When ThTa2O7 [C2/m] is calculated with DFT-r2SCAN, the Wulff shape elongation is 1.203, the flatness of the equilibrium crystal habit is 1.16, the percentage of total facet area from the dominant form in the equilibrium morphology is 34 %, the ⟨γ⟩_Wulff is 1.00 J/m^2, the formation energy E_f of 5 nm NPs is -3.334 eV atom⁻¹ and the Wadell sphericity of the Wulff polyhedron is 0.89.

When Ti3V2Si3 [P6_3/mcm] is calculated with DFT-r2SCAN, the magnetization M is 0.0 μB/atom.

When MgHgCd2Se4 [I-42m] is calculated with HSEsol, the magnetization M is 0.0 μB/atom.

We ran DFT-r2SCAN on BeCdGe2P4 [I-4] and found that its bulk elastic modulus is 82 GPa.

We ran DFT-HSE06 on BaCdAsF [P4/nmm] and found that its calculated direct band gap is 1.65 eV and its calculated electronic band gap E_g with SOC included is 1.54 eV.

We ran DFT-HSE06 on CsCuHfTe3 [P21/m] and found that its calculated direct band gap is 0.63 eV and its calculated electronic band gap E_g with SOC included is 0.44 eV.

When wurtzite TlAs is calculated with r2SCAN+rVV10 (remark: with most of the surface rearranged), the Wulff shape elongation is 1.27, the flatness of the equilibrium crystal habit is 1, the percentage of total facet area from the dominant form in the equilibrium morphology is 37 %, the ⟨γ⟩_Wulff is 0.474 J/m^2, the formation energy E_f of 5 nm NPs is 0.213 eV atom⁻¹ and the Wadell sphericity of the Wulff polyhedron is 0.96.

We ran r2SCANh on Au8Sc7RhS16 [R-3m] and found that its formation energy per atom is -1.3 eV atom⁻¹.